{"formula": "Na₂ZnSn₂S₆", "sg": "Fdd2, No. 43", "case": "on the r2SCAN+rVV10 structure", "xc": "HSE06 with spin-orbit coupling", "theoretical band gap [eV]": 2.8, "experimental value": "band gap = 2.71 eV (orthorhombic)"}
{"formula": "Y₅Pb₃", "sg": "P6₃/mcm, No. 193", "xc": "DFT-PBEsol", "lattice constant a [Å]": 8.952, "lattice constant c [Å]": 6.549}